Ti2CrMn5B2 (space group P4/mbm) by r²SCAN + SOC => magnetocrystalline anisotropy constant 0.73 MJ/m³, magnetocrystalline anisotropy (MCA) 0.086 meV per magnetic atom, anisotropy field 2.9 T, hardness parameter κ 1.50, upper limit of the energy product 81 kJ/m³
Sn2Au (space group Pnnm) by r2SCAN meta-GGA => V_zz(Au) 14.8 ×10²¹ V/m², asymmetry parameter of the electric field gradient at Au 0.61, modulus of the gold nuclear quadrupole coupling e²Qq/h 196 MHz, highest NQR transition frequency for Au 104 MHz
In2Ca3As4 (space group Pnnm) by r²SCAN+rVV10 and r²SCAN => polaron effective mass m_p* (holes) 0.24 m₀
Rb6I5 (space group C2/m) by r²SCAN+rVV10 => mean atomic volume 52.8 Å³/atom
RuFeLa2Si2 (space group P-4m2) by r2SCAN meta-GGA => magnetic ordering temperature in the mean-field approximation 112 K, paramagnetic Curie temperature θ_p -154 K, spin wave (SW) bandwidth W_SW 87 meV, spin-wave velocity v_sw (maximum) 42 km s⁻¹
RhSi(100) (P2_13) on In2O3(100) (Ia-3) by r²SCAN+rVV10 => interface dipole potential step ΔV -0.77 eV
La5GaTe8 (space group I-4) by r²SCAN + SOC (remark: The undoped crystal's own electrons and holes change the coefficient by 10 μV/K or more up to 10¹⁸ per cm³ at 900 K, and the second set's often at heavier doping and lower temperature too. Those values hang on the gap, and on giving electrons and holes the same relaxation time. r2SCAN usually makes a gap too narrow. HSE06 gives these bands a gap of 1.38 eV) => Seebeck coefficient S of the undoped material at 600 K -31 μV K⁻¹
RhMgCa2O6 (space group C2/m) by r²SCAN + SOC => orbital moment of Rh with magnetisation in the [−0.07 1 0.47] direction 0.009 Bohr magnetons, orbital moment of Rh with magnetisation in the [0.43 −0.26 1] direction 0.011 Bohr magnetons
Al8Zn2Cr (space group C2/m) by r²SCAN + SOC => magnetocrystalline anisotropy constant 0.032 MJ/m³, magnetocrystalline anisotropy (MCA) 0.034 meV per magnetic atom
CuBa2TlO5 (space group P4/mmm) by r2SCAN meta-GGA => minimum unscreened ħω_p over polarizations 0.79 eV, energy of the lowest-lying plasmon 21.59 eV, hyperbolic bandwidth 0.19 eV
ordered W0.25Mo0.75Se0.5S1.5 (space group P-6m2) by r²SCAN+rVV10 and r²SCAN => Fröhlich electron-phonon coupling parameter for holes 0.017, polaronic binding energy of a hole 0.67 meV, polaron effective mass m_p* (holes) 0.89 m₀
Pd9Au2In (space group P4/mmm) by r2SCAN meta-GGA => V_zz(Au) 0.01 ×10²¹ V/m²
MgAu2(SO4)4 (space group Fdd2), 197Au Mössbauer spectrum by r2SCAN meta-GGA => gold quadrupole splitting Δ -0.67 mm/s, V_zz(Au) -5.68 ×10²¹ V/m², asymmetry parameter of the electric field gradient at Au 0.82
Cs2Hg2F7 (space group P-1) by r2SCAN meta-GGA => modulus of the mercury nuclear quadrupole coupling e²Qq/h 186 MHz, highest NQR transition frequency for Hg 93.7 MHz
Y6Ir2AuTe3 (space group C2/m), 197Au Mössbauer spectrum by r²SCAN+rVV10 => gold quadrupole splitting Δ 2.37 mm/s, V_zz(Au) 22.3 ×10²¹ V/m², asymmetry parameter of the electric field gradient at Au 0.08
Cd2GeAs4 (space group Pnma) by HSE06 + SOC => n_i at room temperature 1.5e+13 cm^-3